Simulation summary

At the PBEsol level, the (11-20) facet of AsBiNi2 (space group P-6m2) (slab thickness = 3.8 Å) shows a γ_surf of 0.63 J m⁻².
According to MACE-MPA-0+D3(BJ) (machine-learned potential), the (001) facet of Cd2IP3 (space group C2/c) (slab thickness = 7.4 Å) has a γ_surf of 0.73 J m⁻².